formula	symmetry	system	theory	result
orthorhombic Ba$_{4}$Ti$_{3}$O$_{10}$	Fmm2	(110) face, terminated by half a layer of O over half a layer of O, BaO, Ti, half a layer of O and BaO	r²SCAN	change in distance of the outermost O atoms from the slab midplane on relaxation -0.26 Å
Chevrel-phase YbMo$_{6}$S$_{8}$	-	(10$\bar{1}$1) face, terminated by half a layer of Yb over S	r²SCAN	site-projected magnetic moment of the outermost Yb atoms 0.37 μB
monoclinic KAu(IO$_{3}$)$_{4}$	C2	chlorine dopant on an oxygen site (ClO), site 4c at 0.12 0.82 0.4, in equilibrium with the phases into which the crystal would decompose	r²SCAN with HSE06 band edges	energy of defect formation with the Fermi level at the gap centre 1.70 eV
D0a TiCu$_{3}$	-	(100) face, terminated by TiCu$_{3}$ over TiCu$_{3}$	r²SCAN	WF 4.64 eV